Calculated properties

Cs2SrCdCl6 [Fm-3m] by vdW-DF2 -> theoretical largest gap near E_F 4.120 eV, theoretical occupied-unoccupied gap 4.120 eV
YLuSi2 [Pm] by DFT-HSE06 -> mean atomic volume 20.8 Å3/atom